Simulation summary

r2SCAN meta-GGA run on Ba3V4O13 in C2/c finished: vibrational free energy (50 K) = 67 meV/atom, vibrational free energy (100 K) = 64 meV/atom, vibrational free energy (200 K) = 51 meV/atom, vibrational free energy (298 K) = 29 meV/atom, vibrational free energy (600 K) = -73 meV/atom, vibrational free energy (1000 K) = -262 meV/atom
HSE06 + spin-orbit coupling run on CaRhF5 in C2/c, electrons finished: Seebeck coefficient at 900 K (doping 1e+18 per cm³) = -782 μV/K, Seebeck coefficient at 900 K (doping 1e+19 per cm³) = -584 μV/K, Seebeck coefficient at 900 K (doping 1e+20 per cm³) = -385 μV/K, Seebeck coefficient at 900 K (doping 1e+21 per cm³) = -184 μV/K
r2SCAN meta-GGA run on BaCuTe2O7 in Ama2, at 300 K finished: median free path (heat carriers) = 35 nm, median speed (heat carriers) = 2.7 km/s, median lifetime (heat carriers) = 13 ps
HSE06 hybrid DFT run on Co(SO4)F in P-1 finished: electronic permittivity = 3.53, refractive index = 1.88, birefringence = 0.121, reflectance below the gap = 0.093, electronic polarisability = 9.18 Å³ per formula unit